DFT results

Formula, Case, Functional, Remark, Conduction band minimum below the vacuum level [eV]
WMoS3Se, "freestanding sheet, uniaxial strain εyy = +2%, y in-plane and ⊥ shortest lattice vector", HSE06 hybrid DFT, doubtful, 4.26